Calculated properties

We ran DFT-PBEsol on a Pd dopant on a Si site (PdSi) in eta-Fe5Si3 (16.7% Pd-doped) and found that its density of states within about 0.4 eV of the Fermi level is 0.834 states/eV per atom, its spin polarisation near the Fermi level is -41.07 %, its net spin moment of the cell is 18.78 μB and its largest spin moment on one atom is 2.506 μB.
We ran DFT-r2SCAN on the (100) AsBaMn2P surface (I4mm, #107) (3.8 Å thin film) and found that its density of states within about 0.2 eV of the Fermi level is 0.655 states/eV per atom, its spin polarisation near the Fermi level is -31.79 % and its largest spin moment on one atom is 3.481 μB.
When a Mn dopant on a vanadium site (Mn_V) in MgO4V2 (I41/amd, #141) (1-in-8 replacement) is calculated with DFT-PBEsol (remark: not the ground state), the density of states within about 0.4 eV of the Fermi level is 0.625 states/eV per atom, the spin polarisation near the Fermi level is 72.36 %, the net spin moment of the cell is 17.21 μB and the largest spin moment on one atom is 3.647 μB.
We ran HISS on the (010) Hf2RuSi2 surface (C2/m, #12) (4.0 Å thin film) and found that its density of states within about 0.2 eV of the Fermi level is 0.485 states/eV per atom.
When the (101) Nb4Ta5Zr surface (P4/mmm, #123) (9.7 Å thin film) is calculated with DFT-PBEsol, the theoretical band gap is 0.00 eV.
When the (110) CuHfSc surface (I4mm, #107) (8.9 Å thin film) is calculated with r2SCAN+SOC, the work function is 3.40 eV.
When the (100) surface of MoCoNi2Si5 (I-4m2) (7.5 Å film) is calculated with DFT-HSE06, the work function is 4.49 eV.
When InPd2Sr (P63/mmc, #194) is calculated with PET-OMat-S (machine-learned potential), the shear modulus (Hill average) is 23.14 GPa, the Young's modulus (Hill average) is 58.85 GPa, the elastic constant C11 is 106.8 GPa, the elastic constant C12 is 52.69 GPa, the elastic constant C13 is 16.29 GPa and the elastic constant C33 is 48.70 GPa.